Computed values

We ran optB88-vdW//rev-vdW-DF2 on Si2H6* on Si-terminated Mo3Si(110) precovered by PF3* at 3.7 nm⁻² (in-plane cell area 1.35 nm²) (remark: the same calculation in rev-vdW-DF2 missed its lab check on clean surfaces; the layer rearranges into a higher form than its reference, and a lower one may exist; an adsorbate has partly split) and found that its adsorption energy difference from the bare surface (positive if weaker) is 0.66 eV.

When RhCl3* on Si-terminated RhSi(011) (MnP prototype, b < a < c) at a preadsorbed Cl coverage of 7.6 nm⁻² (in-plane cell area 1.58 nm²) is calculated with RPBE//rev-vdW-DF2 (remark: the same calculation in rev-vdW-DF2 missed its lab check on clean surfaces; the layer rearranges into a higher form than its reference, and a lower one may exist; an adsorbed state may be short-lived; it may split as it lands), the adsorption energy difference from the bare surface (positive if weaker) is 3.61 eV.

When AlI3 adsorbed on the mixed aluminum/rhodium-terminated (110) face of RhAl already covered with 5.9 chlorine atoms per square nanometer (in-plane cell area 1.01 nm²) is calculated with RPBE//rev-vdW-DF2 (remark: the same calculation in rev-vdW-DF2 missed its lab check on clean surfaces; an adsorbate has partly split; a ligand has nearly left the adsorbed molecule; an adsorbed state may be short-lived; it may split as it lands), the adsorption energy difference from the bare surface (positive if weaker) is 1.55 eV.

We ran r2SCAN+rVV10//rev-vdW-DF2 on SiH3N(CH3)2 on the Si-terminated tetragonal MoSi2(112) surface at an initial Cl coverage of 8.1 atoms/nm² (in-plane cell area 1.24 nm²) (remark: the same calculation in rev-vdW-DF2 missed its lab check on clean surfaces; the surface itself rearranges; the layer has a lower arrangement that the search missed; may include a further rebuilding of the surface; it binds differently on the clean surface) and found that its adsorption energy difference from the bare surface (positive if weaker) is 0.85 eV.